First-principles data

compound	symmetry	method	remark	formation energy [eV/atom]	experiment
tetragonal Na2TeO4 (sodium tellurate)	No. 121	SevenNet-0+D3(BJ) (machine-learned potential)	-	-1.40	Na2TeO4 (phase not stated): formation enthalpy = -1309 kJ/mol, or -1.938 eV/atom
monoclinic VWSiGe3	No. 8	DFT-PBEsol	-	-0.21	-
tetragonal SrLiSb	No. 129	PET-OMat-S (machine-learned potential)	-	-0.95	-
tetragonal WNbGe2Si2	No. 99	DFT-PBEsol	-	-0.36	-
K2GaCl5	I4mm	r2SCAN+D3(BJ)-ATM	-	-1.85	-
tetragonal SnCd4S5	No. 139	DFT-HSE06	-	-0.58	-
tetragonal CoAg2Ba2O2Se2	No. 139	mBEEF	doubtful: it includes the strain energy of another functional's geometry	-1.40	-
cubic AgCs3Br4	No. 221	r2SCAN+D3(BJ)	doubtful: it includes the strain energy of another functional's geometry	-1.60	-
tetragonal Cd2SbI	No. 122	DFT-PBEsol	-	-0.25	-
trigonal ZnHgSe2	No. 156	DFT-PBEsol	-	-0.40	-
TiNiB4	Cmmm	DFT-r2SCAN	-	-0.48	-
tetragonal Cd2ZnNi2Pd	No. 107	DFT-r2SCAN	-	-0.15	-